DFT results

Formula & Case & Theory & Remark & Average K bond length [Å] & min. K bond length [Å] & ECN of K & Maximum displacement of potassium atoms from their ideal sites [Å] & Average Ca bond length [Å] & min. Ca bond length [Å] \\
\hline
perovskite CaTiO3 with 2 K for Ca and 2 Nb for Ti in 8 formula units & one quasi-random cell, stress-free, space group Cc & r²SCAN+rVV10 & not checked against measurements & 2.768 & 2.550 & 10.6 & 0.07 & 2.487 & 2.323 \\